Simulation summary

the product complex of the gas-phase ligand exchange Mo((CH3)3CN)2(N(CH3)2)2 + Al(CH3)3 → Mo((CH3)3CN)2(N(CH3)2)(CH3) + Al(N(CH3)2)(CH3)2 (singlet) was studied in ωB97X-D3(BJ), where its entropy relative to the separated reactants at 298 K and 1 bar equals -258.0 J/(mol K), its additional inter-reactant N–Al bond distance equals 1.93 Å, its Mayer bond order of the additional N–Al bond between the two reactants equals 0.58 and its sum of Hirshfeld charges on the atoms of the first reactant equals 0.23 e.
Within ωB97X-D3(BJ), the reactant complex of the gas-phase ligand exchange Ti(N(CH3)2)2Cl2 + BH3 → TiH(N(CH3)2)Cl2 + BH2N(CH3)2 (S = 0) is found to have an entropy relative to the separated reactants at 298 K and 1 bar of -157.2 J/(mol K), an additional inter-reactant Ti–B bond distance of 2.64 Å, a Mayer bond order of the additional Ti–B bond between the two reactants of 0.17, an additional inter-reactant Cl–B bond distance of 1.95 Å, a Mayer bond order of the additional Cl–B bond between the two reactants of 0.71 and a sum of Hirshfeld charges on the atoms of the first reactant of 0.23 e.
Within ωB97X-D3(BJ), an intermediate of the gas-phase ligand exchange Pt(CH3)2(cod) + SiH2I2 → Pt(CH3)(cod)I + SiH2ICH3 (singlet, whose only reacting bonds are the old Pt-C and the new Pt-I; cod: 1,5-cyclooctadiene) is found to have an entropy relative to the separated reactants at 298 K and 1 bar of -192.1 J/(mol K), an additional inter-reactant Pt–Si bond distance of 2.30 Å, a Mayer bond order of the additional Pt–Si bond between the two reactants of 0.85, an additional inter-reactant C–I bond distance of 4.76 Å, a Mayer bond order of the additional C–I bond between the two reactants of 0.12 and a sum of Hirshfeld charges on the atoms of the first reactant of 0.35 e.
Within ωB97X-D3(BJ), the entrance-channel complex of the gas-phase RuF5 + Al(C2H5)3 → Ru(C2H5)F4 + Al(C2H5)2F exchange reaction (spin-3/2 state) is found to have an entropy relative to the separated reactants at 298 K and 1 bar of -182.5 J/(mol K), an additional inter-reactant Ru–C bond distance of 2.64 Å, a Mayer bond order of the additional Ru–C bond between the two reactants of 0.24, an additional inter-reactant Ru–H bond distance of 1.97 Å, a Mayer bond order of the additional Ru–H bond between the two reactants of 0.20 and an additional inter-reactant F–Al bond distance of 1.91 Å.